crystal & case & theory & distance from the Pd atom to its nearest neighbour, Sb (charge 0) [Å] & displacement of the Pd atom from the lattice site (charge 0) [Å] & distance from the Pd atom to its nearest neighbour, Sb (charge -1) [Å] & displacement of the Pd atom from the lattice site (charge -1) [Å] & distance from the Pd atom to its nearest neighbour, Sb (charge -2) [Å] & displacement of the Pd atom from the lattice site (charge -2) [Å] \\
\hline
zincblende gallium antimonide & palladium on the gallium site & DD-RSH-CAM & 2.55 & 0.06 & 2.54 & 0.03 & 2.54 & 0.01 \\